Simulation summary

Calculations on monoclinic Tl5HgNb2S8 (space group #5) (mid pair) with r2SCANh (remark: doubtful: it includes the strain energy of another functional's geometry) yield an energy change ΔE on forming the pair from isolated defects of -0.877 eV.
Calculations on orthorhombic In7FeP8 (space group #42) (dopants close together) with r2SCAN+rVV10 (remark: doubtful: the cells may be in different spin or electronic states, so their differences needn't come from the stated change) yield an energy change ΔE on forming the pair from isolated defects of 1.526 eV.
Calculations on monoclinic Ti12Al4C7P (space group #6) (dopants close together) with PET-OMat-S (machine-learned potential) yield an energy change ΔE on forming the pair from isolated defects of -0.453 eV.
Calculations on triclinic InSn5Ge6Si4 (space group #1) (dopants far apart) with LDA (remark: doubtful: it includes the strain energy of another functional's geometry) yield an energy change ΔE on forming the pair from isolated defects of 0.176 eV.
With PBEsol, we obtain for rhombohedral Na2Pb25Se27 (space group #160) (dopants far apart) (remark: doubtful) an energy change ΔE on forming the pair from isolated defects of 0.521 eV.
Calculations on triclinic ZrSn3S5BrTe2 (space group #1) (mid pair) with HSE12 (remark: doubtful: it includes the strain energy of another functional's geometry) yield an energy change ΔE on forming the pair from isolated defects of -0.425 eV.
With r2SCAN+D3(BJ)-ATM, we obtain for orthorhombic Mo10B5C (space group #22) (dopants far apart) (remark: doubtful: it includes the strain energy of another functional's geometry) an energy change ΔE on forming the pair from isolated defects of -0.017 eV.
With HSEsol, we obtain for monoclinic Ta16Ru2C9 (space group #12) (dopants close together) (remark: doubtful: it includes the strain energy of another functional's geometry) an energy change ΔE on forming the pair from isolated defects of 0.258 eV.